Calculated properties

formula, symmetry, system, functional, remark, result
KTiF2Cl2, P4/mmm, "point defect Na(K), 1 of 4 replaced", PBEsol+DMFT, -, largest persistent d-electron local moment in the paramagnet 0.978 μB; highest instantaneous on-site magnetic moment of the d electrons 1.260 μB
TiV2Sn, P4_2/mmc, -, PBEsol+DMFT, -, largest persistent d-electron local moment in the paramagnet 0.603 μB; highest instantaneous on-site magnetic moment of the d electrons 2.026 μB
full-Heusler Co2FeSi, -, "point defect In(Co), 1 of 16 replaced", PBEsol+DMFT, -, largest persistent d-electron local moment in the paramagnet 2.435 μB; highest instantaneous on-site magnetic moment of the d electrons 2.659 μB
TiMnRhSn, F-43m, -, PBEsol+DMFT, -, largest persistent d-electron local moment in the paramagnet 0.393 μB; highest instantaneous on-site magnetic moment of the d electrons 1.931 μB
NaHf2VF11, C2/m, "point defect Br(F) (site 1 of 5), 1 of 22 replaced", PBEsol+DMFT, -, largest persistent d-electron local moment in the paramagnet 2.967 μB; highest instantaneous on-site magnetic moment of the d electrons 2.999 μB
GdCo9Si2, I41/amd, "Pd substituting for Co (12-fold site), 1 in 18", PBEsol+DMFT, -, largest persistent d-electron local moment in the paramagnet 0.414 μB; highest instantaneous on-site magnetic moment of the d electrons 1.482 μB
Pd2NiF8, C2/m, -, PBEsol+DMFT, not the ground state, largest persistent d-electron local moment in the paramagnet 1.889 μB; highest instantaneous on-site magnetic moment of the d electrons 1.920 μB
RuRhPtAl3, Amm2, -, PBEsol+DMFT, -, largest persistent d-electron local moment in the paramagnet 0.059 μB; highest instantaneous on-site magnetic moment of the d electrons 1.360 μB; QP mass enhancement 1.069
Ca2MnSbO6, P2_1/m, "point defect Fe(Mn), 1 of 4 replaced", PBEsol+DMFT, not the ground state, largest persistent d-electron local moment in the paramagnet 4.698 μB; highest instantaneous on-site magnetic moment of the d electrons 4.729 μB
MgCu2SiS4, Pmn2_1, "point defect Pd(Cu), 1 of 8 replaced", PBEsol+DMFT, -, largest persistent d-electron local moment in the paramagnet 0.023 μB; highest instantaneous on-site magnetic moment of the d electrons 0.402 μB
Fe4Co, Fmmm, -, PBEsol+DMFT, -, largest persistent d-electron local moment in the paramagnet 2.004 μB; highest instantaneous on-site magnetic moment of the d electrons 2.467 μB
Mn2SnF6, P-31m, "(11-20) slab, t_film = 5.5 Å", PBEsol+DMFT, -, largest persistent d-electron local moment in the paramagnet 4.910 μB; highest instantaneous on-site magnetic moment of the d electrons 4.919 μB
L12 TiIr3, Pm-3m, "point defect In(Ti), 1 of 8 replaced", PBEsol+DMFT, -, largest persistent d-electron local moment in the paramagnet 0.064 μB; highest instantaneous on-site magnetic moment of the d electrons 1.567 μB
MgFeRh4Al2, P4/mmm, "point defect Zn(Al) (site 1 of 2), 1 of 8 replaced", PBEsol+DMFT, -, largest persistent d-electron local moment in the paramagnet 2.973 μB; highest instantaneous on-site magnetic moment of the d electrons 3.109 μB
Cr6GaAs, Pm-3, "point defect Si(Ga), 1 of 4 replaced", PBEsol+DMFT, -, largest persistent d-electron local moment in the paramagnet 0.193 μB; highest instantaneous on-site magnetic moment of the d electrons 1.972 μB
CoAgCu3, I4mm, "point defect V(Cu)[0] (next to 4 Ag, 4 Co and 4 Cu), supercell of 25 atoms", PBEsol+DMFT, -, largest persistent d-electron local moment in the paramagnet 1.386 μB; highest instantaneous on-site magnetic moment of the d electrons 1.756 μB